Calculated properties

crystal; space group; method; result
CrNO4; Cmcm; r²SCAN; "density 2.642 g/cm³; mean distance to the nearest neighbour 1.530 Å; lattice constant a 6.243 Å; lattice constant b 9.753 Å; lattice constant c 5.367 Å; mean distance from the N site to its 4 nearest neighbours 2.051 Å"
InNaO; P4_222, No. 93; r²SCAN; "density 4.006 g/cm³; mean distance to the nearest neighbour 2.187 Å; lattice constant a 7.223 Å; lattice constant c 4.887 Å; mean distance from the Na site to its 2 nearest neighbours 2.175 Å"